Ti4NbAl5 [Cm], neutral Nb interstitial, vs. pure elements, 30 atoms/cell by r2SCAN (remark: doubtful: a label or description may not fit the structure that was computed) => formation energy 2.40 eV
LaZr2NiN4 [Cmcm] by r2SCAN => density of states within about 0.4 eV of the Fermi level 0.359 states/eV per atom
(010)-oriented ordered GeS0.5Se0.25Te0.25 surface [P2_1/m], 7.8 Å thick by WC => calculated band gap 0.57 eV
LuNiAl2 [Cmcm] by PBEsol => density of states within about 0.2 eV of the Fermi level 0.416 states/eV per atom
Ca2PtPd3Si4 [P-4m2] by r²SCAN+SOC => density of states within about 0.4 eV of the Fermi level 0.431 states/eV per atom
Cr [Im-3m] by MVS => density of states within about 0.4 eV of the Fermi level 0.741 states/eV per atom
La2PtAl6Si4 [R-3m], substitutional Ga impurity at the Si site (site 1 of 2), 1 out of 16 by PBEsol => density of states within about 0.4 eV of the Fermi level 0.291 states/eV per atom
Ba2MgAu6Al, (11-20) thin film, film thickness ~10 Å, plane indexed on the ordered lattice by GAM => density of states within about 0.2 eV of the Fermi level 0.441 states/eV per atom